DFT results

ordered TaW₀.₅Mo₀.₅ (F-43m), substitutional Ag on the Mo site (Ag_Mo), 1 out of 8; r2SCAN meta-GGA; electronic density of states near the Fermi level (within about 0.4 eV) 0.696 states/eV per atom
CoSe (P-3m1), Te substituting for Se, 1 in 18; rVV10; electronic density of states near the Fermi level (within about 0.4 eV) 1.069 states/eV per atom
Mn2Pd3 (I4/mmm); MACE-MPA-0 (machine-learned potential) (remark: not the ground state; without LO-TO splitting); maximum zone-center phonon frequency (no LO-TO splitting) 216 cm⁻¹
MgAu₂ZnAl (P3m1), (11-20)-oriented surface, film thickness 6.7 Å; r2SCAN meta-GGA (remark: doubtful); work function Φ 4.3 eV
CsK3Au2Sb2 (Pm), neutral Au vacancy, 32-atom cell, from the pure elements; PBEsol+D3 (remark: doubtful: it includes the strain energy of another functional's geometry); formation enthalpy 0.9 eV
CaPtGeSi₂ (I4mm), (100)-oriented surface, film thickness 6.4 Å; HSE06 hybrid DFT; computed energy gap 0.0 eV
As₂Te₃ (P-1), substitutional S on the As site (S_As), 1 out of 14; MACE-MPA-0+D3(BJ) (machine-learned potential); ΔE_sub 0.5 eV
Y₂HfZrN₄ (P2/m), neutral antisite Hf on the Zr sublattice (Hf_Zr), 64-atom host supercell; r2SCAN meta-GGA (remark: doubtful); electronic density of states near the Fermi level (within about 0.4 eV) 0.260 states/eV per atom